1. monoclinic HfO2 (space group P21/c), C on O's site next to Sc on Hf's site, charge 0, spin 1/2, on the O site with 3 Hf at a mean 2.08 Å, about C1 symmetry, nucleus: O with 4 Hf at 2.11 to 2.27 Å, 2.55 Å from the atom with the most spin: r2SCAN on HSE06 geometries (remark: the sign means little, as η is near 1) electric quadrupole interaction constant eQV_zz/h of O-17 -1.09 MHz